Simulation summary

We ran SevenNet-l3i5 (machine-learned potential) on CeLaTa2Se2 (P4mm) and found that its c11 is 97.25 GPa, its c12 is 77.98 GPa, its c13 is 45.15 GPa, its c33 is 96.69 GPa and its c44 is -8.31 GPa.
We ran optB88-vdW on ordered CdS0.25Se0.25Te0.5 (Pm) (-2.4% isotropic strain within the (001) plane) and found that its strain energy per atom is 6.579 meV/atom and its half-trace of the in-plane stress tensor (compression negative) is -1.368 GPa.